## VPd5Se (P4/mmm, #123)
GGA-PBEsol results
K0: 160 GPa

## L12 TiPd3 (Pm-3m)
r²SCAN results
K0: 199 GPa